DFT results

With HSE12s, we obtain for BaTeF6 [#5] a strong-absorption onset (α = 10 μm⁻¹) of 6.171 eV, an optical reflectivity at a wavelength of 589 nm of 5.716 %, an index of refraction at 589 nm of 1.628, a k at 589 nm of 0.000, an index of refraction at 193 nm of 2.141 and a k at 193 nm of 0.547.
With MACE-MPA-0 (machine-learned potential), we obtain for Ta3Cu5 intermetallic [#123] (+2.4% biaxial (001) strain at constant perpendicular cell length) a strain energy of 16.07 meV atom⁻¹ and an average in-plane stress (tensile positive) of 7.131 GPa.
Calculations on YTiPd6 intermetallic [#25] with DFT-HSE06 yield a calculated VBM–CBM gap of 0.00 eV.
Calculations on NaLiTiF6 (sodium lithium titanium fluoride) [#149] with DD-PBE0 yield a calculated VBM–CBM gap of 9.74 eV.
Calculations on IrCo3Ag3Cu [P-4m2] with DFT (LDA) yield a density of electronic states g(E) within roughly 0.2 eV on either side of the Fermi level of 1.090 states/eV per atom, an electron spin polarization in an energy window around EF of -63.95 % and a highest spin moment of any atom of 1.691 Bohr magnetons.
Calculations on NiAs-type TiTe (at p = 4.5 GPa) with r2SCAN+D3(BJ)-ATM yield a density of electronic states g(E) within roughly 0.2 eV on either side of the Fermi level of 0.606 states/eV per atom and a ⟨vF⟩ of 2.190 10⁵ m/s.
With v2-sregTM, we obtain for Ta5S8 [C2/m] a density of electronic states g(E) within roughly 0.4 eV on either side of the Fermi level of 0.342 states/eV per atom.
Calculations on HfRe2S3Se2Te [#8] ((001) plane strained biaxially by -1.6%) with DFT-HSE06 yield a calculated VBM–CBM gap of 0.92 eV.
Calculations on BaTiP2 (barium titanium phosphide) [#166] with OFR2 yield a density of electronic states g(E) within roughly 0.2 eV on either side of the Fermi level of 0.243 states/eV per atom and a ⟨vF⟩ of 4.877 10⁵ m/s.
Calculations on C12H16CdN2O8 [#12] (at p = 3 GPa) with DSH yield a calculated lowest direct band-gap energy E_dir of 6.181 eV.
Calculations on Nb2Co2GaBi intermetallic [#122] with DFT-PBEsol yield a mean atomic volume of 16.6 Å³ per atom.
With r2SCAN+rVV10, we obtain for MnNiSeS [Pmm2] (+2% uniaxial strain along [010], other dimensions held) a density of electronic states g(E) within roughly 0.2 eV on either side of the Fermi level of 0.513 states/eV per atom, a ⟨vF⟩ of 3.241 10⁵ m/s, a strain energy of 3.322 meV atom⁻¹ and a σ (uniaxial, tension positive) of 3.183 GPa.